AlLiGeO4 (P4122) | r²SCANh | enthalpy of formation: -2.5 eV per atom
Bi2InAu2 (10-14) surface (P63/mmc) | r²SCAN+rVV10 | surface energy σ: 0.6 J m⁻²